Calculated properties

YTi3N5 in Pbam; r2SCAN; formation energy -1.71 eV per atom
Ag₂As₄Fe₃Hf in Pm; r²SCAN+rVV10; formation energy -0.17 eV per atom
O₇V₂W in P2₁/c; r²SCAN+U; formation energy -2.33 eV per atom
MgCu2Ag in P3; r2SCAN; formation energy -0.08 eV per atom